cubic Y2O3 (space group Ia-3), Be migration by the interstitial mechanism, path: the lowest for long-range travel, charge +2 by DFT (PBEsol) (remark: a rival form or path lies close; not checked against measurements) -> lowest eigenvalue of the saddle-point elastic dipole tensor relative to the orientation-averaged ground state (positive for lattice expansion) -12.3 eV, middle principal value of the elastic dipole difference between the transition state and the orientational average of the ground state, positive for expansion -2.6 eV, ΔP_max, largest principal elastic dipole of the transition state after subtracting the orientation-averaged ground-state dipole (positive for dilatation of the crystal) -1.5 eV